Simulation summary

Ca₂(AsO₄)Cl (No. 57)
functional: r2SCAN
remark: without LO-TO splitting
highest-frequency Γ mode without LO–TO splitting: 876 cm⁻¹